Simulation summary

At the GGA-PBEsol level, Zr5GeSb3 (P63/mcm) shows a shear elastic modulus of 75 GPa and a Young modulus of 188 GPa.